{"formula": "Hf₂ZrN₄", "sg": "C2/m", "xc": "r²SCAN", "remark": "doubtful: two programs disagree under PBEsol", "static relative permittivity": 46.0}